Calculated properties

Task: estimate the DFT-r2SCAN result for intergranular copper diffusion along the Σ3(112)[1-10] symmetrical tilt boundary in fcc iridium (remark: this method missed its lab check; may depend on the cell's width).
Answer: activation energy in the easiest direction minus the bulk value -0.83 eV and Q_gb − Q_v + E_seg (minimum over directions, E_seg < 0 for segregation) -1.05 eV